Simulation summary

CoCl2, sheet / r2SCAN+rVV10 / ionization energy 6.87 eV
NaBiCl4, sheet / DFT (LDA) / ionization energy 7.72 eV
AsSbSeTe2, sheet / DFT-PBE (remark: doubtful) / ionization energy 5.50 eV
In2TeSe, sheet / PW91 (remark: doubtful) / ionization energy 5.50 eV
Bi2Br3I3, sheet / DFT-PBE (remark: doubtful) / ionization energy 6.76 eV
HfZrSn4S12, sheet / LAK / ionization energy 7.15 eV
ZrSnN2Cl2, sheet, biaxially strained in plane by -2% / DFT-PBEsol / ionization energy 6.90 eV
GaTe, sheet / HSE06@PBE / ionization energy 5.65 eV
Ge2Bi2S5, sheet / TPSS / ionization energy 5.93 eV
GeS, sheet / DFT (LDA) (remark: doubtful: it relaxed to a cell whose proportions differ from the given one's by over 8%) / ionization energy 4.61 eV
Sb2Te3, sheet / DFT-PBE / ionization energy 5.02 eV
TeI, sheet, biaxially strained in plane by +0.75% / DFT-PBEsol / ionization energy 5.40 eV
WMoS4, sheet, biaxially strained in plane by +2% / DFT-HSE06 / ionization energy 6.18 eV
ZrAsBr, sheet, biaxially strained in plane by +2% / DFT-PBE (remark: doubtful) / ionization energy 6.34 eV
Ti3SnS8, sheet, on the lattice of Zr3SnS8 / DFT-r2SCAN / ionization energy 6.89 eV
ZnSiCl6, sheet / HSE06@PBE / ionization energy 8.54 eV
GeI2, sheet / DFT-PBE / ionization energy 6.02 eV
GaGe2SbS5, sheet / DFT-PBEsol (remark: doubtful) / ionization energy 5.61 eV
CrPCl, sheet, in-plane uniaxial ε = +2%, ⊥ shortest lattice translation / DFT-PBEsol (remark: doubtful) / ionization energy 6.09 eV
In3GaTe4, sheet, +4.5% biaxial strain in its plane / BLYP / ionization energy 4.94 eV
InSe, sheet, +1.2% biaxial strain in its plane / DFT-PBE / ionization energy 5.89 eV
In4TeSeS2, sheet / optB86b-vdW (remark: doubtful) / ionization energy 6.01 eV
MoSe2, sheet / MS2 / ionization energy 5.48 eV
SiS2, sheet / revPBE+D3(BJ) / ionization energy 5.24 eV